Computed values

Mg3Cd2HgSe6 (No. 156), P = 2 GPa by MACE-MPA-0 (machine-learned potential) => average volume per atom 28 Å³/atom
zinc-blende SiGe (F-43m) by rSCAN (remark: doubtful: it includes the strain energy of another functional's geometry) => energy relative to the P4322 ordering 4.573 meV atom⁻¹
Fe2Co3Al (No. 164) by DFT-PBEsol => average volume per atom 11 Å³/atom
Zr2SiGe3 (No. 5) by DFT (r2SCAN) => DOS within ~0.2 eV of EF 0.313 states/eV per atom